Computed values

- Sr2OTe [P4/nmm]: HSEsol calculated band gap 2.70 eV